[MS-B86bl] Al3Zr2Hf2 in P6/mmm, Ti dopant on a Zr site, 1-in-12 replacement (remark: doubtful: it includes the strain energy of another functional's geometry): ΔE_sub = 0.51 eV